{"formula": "film of orthorhombic CaAg(010) on hexagonal Mg(0001)", "xc": "r²SCAN+rVV10", "ideal work of separation [J/m^2]": 1.06, "smallest cross-interface atomic separation [Å]": 2.95, "contact potential difference V_CPD [eV]": -1.20}
{"formula": "C2/m Pt3Si(110) on Cmc21 Si2N2O(110)", "xc": "r²SCAN+rVV10", "remark": "this method failed a lab check: work of separation", "ideal work of separation [J/m^2]": 2.21}
{"formula": "film of cubic HfN(100) on monoclinic Pt₃Si(101̄)", "xc": "r²SCAN+rVV10", "ideal work of separation [J/m^2]": 3.19, "smallest cross-interface atomic separation [Å]": 2.29, "contact potential difference V_CPD [eV]": -3.03}
{"formula": "film of hexagonal TaB₂(0001) on InSe(0001) [P6̄m2]", "xc": "r²SCAN+rVV10", "remark": "this method failed a lab check: work of separation", "ideal work of separation [J/m^2]": 1.86}
{"formula": "Pm-3m ZrRh3(100) on Pm-3n Nb3Sn(100)", "xc": "r²SCAN+rVV10", "ideal work of separation [J/m^2]": 4.66, "smallest cross-interface atomic separation [Å]": 2.45, "contact potential difference V_CPD [eV]": 1.16}
{"formula": "Ti(0001)/SrHfO₃(001)", "xc": "r²SCAN+rVV10", "remark": "this method failed a lab check: a work of adhesion's change between two substrates", "ideal work of separation [J/m^2]": 2.36, "W_adh (upper limit 2 × metal surface energy) [J/m^2]": 2.36, "contact angle (CA) [deg]": 91}
{"formula": "film of orthorhombic YCuS₂(100) on scheelite-type CaZnF₄(101)", "xc": "r²SCAN+rVV10", "ideal work of separation [J/m^2]": 1.35, "smallest cross-interface atomic separation [Å]": 2.12, "interface dipole [eV]": 1.08}
{"formula": "film of orthorhombic PtGeSe(010) on tetragonal InGaAs₂(001) [zincblende (100)]", "xc": "r²SCAN+rVV10", "ideal work of separation [J/m^2]": 0.76, "smallest cross-interface atomic separation [Å]": 2.54, "interface dipole [eV]": 0.55}
{"formula": "film of rhombohedral Pt₃Te₄(0001) on monoclinic MnPS₃(001)", "xc": "r²SCAN+rVV10", "remark": "this method failed a lab check: work of separation", "ideal work of separation [J/m^2]": 0.28}
{"formula": "film of hexagonal Cr₂AlC(0001) on hexagonal BN(0001)", "xc": "r²SCAN+rVV10", "remark": "this method failed a lab check: work of separation", "ideal work of separation [J/m^2]": 0.97}
{"formula": "Pnma SrTa2O6(100) on P21/c Sr2B2O5(001)", "xc": "r²SCAN+rVV10", "ideal work of separation [J/m^2]": 1.48, "smallest cross-interface atomic separation [Å]": 2.24, "interface dipole [eV]": 1.96}
{"formula": "film of hexagonal WSe₂(0001) on rhombohedral KLaS₂(0001)", "xc": "r²SCAN+rVV10", "ideal work of separation [J/m^2]": 0.21, "smallest cross-interface atomic separation [Å]": 3.26, "interface dipole [eV]": 1.25}
{"formula": "Pnnm Ti2Se(010) on I41/amd ZrSiO4(100)", "xc": "r²SCAN+rVV10", "remark": "this method failed a lab check: work of separation", "ideal work of separation [J/m^2]": 1.40}
{"formula": "Pmc21 AlGaN2(100) [wurtzite (11-20)] on Fm-3m ZrO2(110)", "xc": "r²SCAN+rVV10", "ideal work of separation [J/m^2]": 2.02, "smallest cross-interface atomic separation [Å]": 1.76, "interface dipole [eV]": 1.87}
{"formula": "Imm2 Cu2SnTe3(101) on I4/mcm CuAl2(110)", "xc": "r²SCAN+rVV10", "ideal work of separation [J/m^2]": 1.17, "smallest cross-interface atomic separation [Å]": 2.42, "contact potential difference V_CPD [eV]": -0.09}
{"formula": "film of tetragonal CdZnTe₂(100) [zincblende (110)] on rhombohedral CaPdF₆(011̄2)", "xc": "r²SCAN+rVV10", "ideal work of separation [J/m^2]": 0.65, "smallest cross-interface atomic separation [Å]": 1.98, "interface dipole [eV]": -1.38}